DFT results

compound & case & functional & remark & result \\
\hline
wz-CdS (P6_3mc) with I substituting on 6.25% of the S sites, 1.2×10²¹ cm⁻³ & neutral dopant superlattice, r2SCAN+rVV10 cell parameters of the undoped host & r²SCAN & not checked against measurements & (E$_{F}$ − E$_{CBM}$)_SOC − (E$_{F}$ − E$_{CBM}$)_noSOC for the rigid-band pristine host with the same number of electrons -0.002 eV \\
GaAlAs$_{2}$ (P-4m2) doped with sulfur to 3.4×10²⁰ cm⁻³ (1.56% of the arsenic sites) & ordered alloy phase, periodic dopants in the neutral charge state, lattice vectors of the r2SCAN-relaxed undoped host & r²SCAN & not checked against measurements & (E$_{F}$ − E$_{CBM}$)_SOC − (E$_{F}$ − E$_{CBM}$)_noSOC for the rigid-band pristine host with the same number of electrons -0.001 eV \\
GaSb (F-43m) with Te on 6.25% of the Sb sites (1.1×10²¹ cm⁻³) & periodic array of neutral dopants, at the undoped r2SCAN+rVV10 lattice & r²SCAN & not checked against measurements & (E$_{F}$ − E$_{CBM}$)_SOC − (E$_{F}$ − E$_{CBM}$)_noSOC for the rigid-band pristine host with the same number of electrons -0.006 eV \\
ZnO (P63mc) with Ce on 2.08% of the Zn sites (8.8×10²⁰ cm⁻³) & periodic array of neutral dopants, at the undoped r2SCAN lattice, site symmetry m & r²SCAN & not checked against measurements; another form is close in energy, and other methods may prefer it; the relaxation didn't fully converge & (E$_{F}$ − E$_{CBM}$)_SOC − (E$_{F}$ − E$_{CBM}$)_noSOC for the rigid-band pristine host with the same number of electrons 0.000 eV \\
antimony-doped TiO$_{2}$ in the anatase (I41/amd) structure (Sb on 6.25% of Ti sites, 1.8×10²¹ Sb atoms per cm³) & neutral dopants in a periodic supercell, undoped r2SCAN lattice parameters & r²SCAN & not checked against measurements & (E$_{F}$ − E$_{CBM}$)_SOC − (E$_{F}$ − E$_{CBM}$)_noSOC for the rigid-band pristine host with the same number of electrons 0.000 eV \\
GaAlAs$_{2}$ (P-4m2) doped with carbon to 6.8×10²⁰ cm⁻³ (3.12% of the arsenic sites) & ordered alloy phase, periodic dopants in the neutral charge state, lattice vectors of the r2SCAN-relaxed undoped host & r²SCAN & not checked against measurements & spin–orbit coupling (SOC) contribution to the depth of E$_{F}$ below the valence band top for the pure host with rigid bands at the same hole density 0.087 eV \\
2H-MoTe$_{2}$:Ta (P63/mmc, [Ta] = 5.4×10²⁰ cm⁻³, 4.17% of Mo sites) & regular array of neutral impurities in a bulk layered crystal clamped at its undoped r2SCAN+rVV10 lattice & r2SCAN on r2SCAN+rVV10 geometries & not checked against measurements & spin–orbit coupling (SOC) contribution to the depth of E$_{F}$ below the valence band top for the pure host with rigid bands at the same hole density -0.018 eV \\
AlSb (space group F-43m) doped with Si to 1.1×10²¹ cm⁻³ (6.25% substitution of Sb) & neutral dopant superlattice, r2SCAN+rVV10 cell parameters of the undoped host & r²SCAN & not checked against measurements & spin–orbit coupling (SOC) contribution to the depth of E$_{F}$ below the valence band top for the pure host with rigid bands at the same hole density 0.159 eV \\